{"compound": "ordered Mg₀.₄Cd₀.₂Zn₀.₄Te", "space_group": "I4̄m2, tetragonal", "method": "r²SCAN", "atomic volume [Å^3/atom]": 31.9}
{"compound": "HfZr₅C₃O₂", "space_group": "Cm, monoclinic", "method": "HSE06", "atomic volume [Å^3/atom]": 13.5}